First-principles data

With harmonic transition-state theory on optB88-vdW//rev-vdW-DF2, we obtain for the reaction Ir(Me-amd)(CO)2* → Ir(CO)2* + Me-amd* on Ir(111) precovered with 11.2 Al per nm² (1.61 nm² cell, Me-amd: N,N'-dimethylacetamidinate) (remark: the same calculation in rev-vdW-DF2 missed its lab check on clean surfaces' barriers; the surface itself rearranges; an adsorbed state may be short-lived; the search may have missed a lower arrangement of the layer; may be too fast, as any rise to the separated fragments isn't counted) a log10 kf(200 °C) in s⁻¹ of 12.1, a log10 kf(300 °C) in s⁻¹ of 12.4 and a log10 kf(400 °C) in s⁻¹ of 12.5.
Calculations on scission of surface-bound CHC into surface-bound CH and a carbon adatom on Rh(100) with harmonic transition-state theory on RPBE//rev-vdW-DF2 yield a log10 kf(200 °C) in s⁻¹ of 0.4, a log10 kf(300 °C) in s⁻¹ of 2.5, a log10 kf(400 °C) in s⁻¹ of 4.1 and a log10(k_rev/s⁻¹) at 300 °C, per site at unit coverages of -4.2.
Calculations on the reaction Mo((CH3)3CN)2(N(CH3)2)2* → Mo((CH3)3CN)2(N(CH3)2)* + N(CH3)2* on Mo(321) precovered with 9.0 NH per nm² (1.67 nm² cell) with harmonic transition-state theory on RPBE//rev-vdW-DF2 (remark: the layer rearranges into a higher form than its reference, and a lower one may exist; it may split as it lands; the search may have missed a lower arrangement of the layer; may be too fast, as any rise to the separated fragments isn't counted; the reactant is unbound in this method, so this means little) yield a log10 kf(200 °C) in s⁻¹ of 8.2, a log10 kf(300 °C) in s⁻¹ of 9.1 and a log10 kf(400 °C) in s⁻¹ of 9.7.
With harmonic transition-state theory on rev-vdW-DF2, we obtain for the reaction Ru(dmbd)(CO)3* + O* → Ru(CH3C(CH2)C(CH2)CH2)(CO)3* + OH* on Ru(10-15) (dmbd: 2,3-dimethylbutadiene) (remark: this method missed its lab check on barriers) a log10 of the forward rate constant in s⁻¹ at 200 °C, per site at unit coverages of -2.9, a log10 of the forward rate constant in s⁻¹ at 300 °C, per site at unit coverages of -0.1, a log10 of the forward rate constant in s⁻¹ at 400 °C, per site at unit coverages of 1.8 and a log10(k_rev/s⁻¹) at 300 °C, per site at unit coverages of 0.8.
With harmonic transition-state theory on optB88-vdW//rev-vdW-DF2, we obtain for the reaction Ni(EtCp)2* → Ni(cyclo[C(CHCH3)CHCHCHCH])(EtCp)* + H* on Al/Ni-terminated NiAl(110) precovered with 7.3 CH3 per nm² (surface cell area 1.64 nm²) (remark: the same calculation in rev-vdW-DF2 missed its lab check on clean surfaces' barriers; may be too fast, as any rise to the separated fragments isn't counted) a log10 kf(200 °C) in s⁻¹ of 2.2, a log10 kf(300 °C) in s⁻¹ of 4.0, a log10 kf(400 °C) in s⁻¹ of 5.3 and a log10 of the reactive sticking coefficient at 300 °C, neglecting site blocking by the layer of -6.9.
Calculations on the reaction Al(C2H5)2(Cp)* → Al(C2H5)(Cp)* + C2H5* on Al/Cu-terminated θ-CuAl2(101) with harmonic transition-state theory on rev-vdW-DF2 (remark: this method missed its lab check on barriers) yield a log10 kf(200 °C) in s⁻¹ of 7.1, a log10 kf(300 °C) in s⁻¹ of 7.9, a log10 kf(400 °C) in s⁻¹ of 8.5, a log10(k_rev/s⁻¹) at 300 °C, per site at unit coverages of 6.4 and a log10 γ at 300 °C, γ = reaction probability per gas-surface collision of 0.0.
Calculations on CoH(PF3)4(ads) → CoH(PF3)3(ads) + PF3(ads) on CoSi(100) (Co/Si termination, Co precoverage 20.5 nm⁻²) (surface cell area 1.56 nm²) with harmonic transition-state theory on RPBE//rev-vdW-DF2 (remark: may include the slab's own magnetism; it may split as it lands; the path may rise further; only an estimate, as no saddle converged; may be too fast, as any rise to the separated fragments isn't counted; further bonds break past the saddle; the reactant is unbound in this method, so this means little) yield a log10 kf(200 °C) in s⁻¹ of 9.8, a log10 kf(300 °C) in s⁻¹ of 10.4 and a log10 kf(400 °C) in s⁻¹ of 10.8.
With harmonic transition-state theory on rev-vdW-DF2, we obtain for the reaction CH2C(CH)O* → CH2C(C)O* + H* on Al/Ru-terminated RuAl(110) (remark: this method missed its lab check on barriers) a log10 kf(200 °C) in s⁻¹ of 6.5, a log10 kf(300 °C) in s⁻¹ of 7.7, a log10 kf(400 °C) in s⁻¹ of 8.5 and a log10(k_rev/s⁻¹) at 300 °C, per site at unit coverages of 6.5.
Calculations on Si2H6(ad) → 2 SiH3(ad) on Si-terminated Mo3Si(110), precovered with 5.9 I per nm² (surface cell area 1.35 nm²) with harmonic transition-state theory on r2SCAN+rVV10//rev-vdW-DF2 (remark: the same calculation in rev-vdW-DF2 missed its lab check on clean surfaces' barriers; it may split as it lands; the layer rearranges into a higher form than its reference, and a lower one may exist) yield a log10 kf(200 °C) in s⁻¹ of -9.9, a log10 kf(300 °C) in s⁻¹ of -6.3 and a log10 kf(400 °C) in s⁻¹ of -3.9.